Calculated properties

We ran AM05 on Fe2GaZn (I4/mmm) and found that its DOS near EF (about ±0.4 eV) is 0.676 states/eV per atom and its largest on-site spin moment is 2.274 μ_B.
When Cd3S2Te (P-3m1) is calculated with optPBE-vdW, the DOS near EF (about ±0.4 eV) is 0.201 states/eV per atom.
We ran LDA (VWN) on Mg2Mo4NiRh5 (I4/mmm) (+2% biaxial strain in the (001) plane) and found that its DOS near EF (about ±0.4 eV) is 0.741 states/eV per atom.
We ran SCAN+rVV10 on NbPtS8Sn2 (P2/m) and found that its DOS near EF (about ±0.4 eV) is 0.243 states/eV per atom.